Simulation summary

Compound	Space group	Functional	Result
GdAuZn2	Cmcm	r2SCAN meta-GGA	Zn quadrupolar coupling magnitude 6.37 MHz; highest ν_NQR(Zn) 1.77 MHz
InRbTe₂	I4/mcm, no. 140	r2SCAN+rVV10	In quadrupolar coupling magnitude 51.7 MHz; highest ν_NQR(In) 8.62 MHz; EFG V_zz (Te) -38.0 ×10²¹ V/m²; Te-site field-gradient asymmetry parameter 0.42
SrNbB₂O₆	P1̄, no. 2	r2SCAN meta-GGA	Nb quadrupolar coupling magnitude 62.4 MHz; highest ν_NQR(Nb) 10.3 MHz; EFG V_zz (B) 2.70 ×10²¹ V/m²; B-site field-gradient asymmetry parameter 0.19; B quadrupolar coupling magnitude 2.65 MHz; highest ν_NQR(B) 1.33 MHz
ScRuRhGa	Pmmm	r2SCAN meta-GGA	Ga quadrupolar coupling magnitude 17.4 MHz; highest ν_NQR(Ga) 9.33 MHz